crystal, symmetry, theory, density of states within about 0.2 eV of the Fermi level [states/eV per atom], spin polarisation near the Fermi level [%], largest spin moment on one atom [μB]
tetragonal As1 Np1 Te1, P4/nmm, r²SCAN, 1.358, 88.46, 3.600